Calculated properties

NbTe3O9 in Cc by DFT-r2SCAN => average volume of niobium atoms by Bader partitioning 9.3 Å³, average volume of tellurium atoms by Bader partitioning 16.7 Å³, average volume of oxygen atoms by Bader partitioning 15.1 Å³
Ta₂MoCo₉ in P4/mmm by DFT-r2SCAN => average volume of tantalum atoms by Bader partitioning 12.2 Å³, average volume of molybdenum atoms by Bader partitioning 12.6 Å³, average volume of cobalt atoms by Bader partitioning 11.4 Å³